With PBEsol, we obtain for CoNiGe2 in P2_1 a calculated density of 8.925 g/cm³, a ⟨dNN⟩ of 2.386 Å, an a-axis lattice constant of 4.602 Å, a cell length b of 4.614 Å, a lattice parameter c of 4.607 Å and a lattice parameter β (conventional cell) of 90.21 deg. Calculations on ScGaAl2O6 in Pm with PBEsol yield a calculated density of 4.233 g/cm³, a ⟨dNN⟩ of 1.860 Å, an a-axis lattice constant of 6.041 Å, a cell length b of 3.024 Å, a lattice parameter c of 11.74 Å and a lattice parameter β (conventional cell) of 104.6 deg.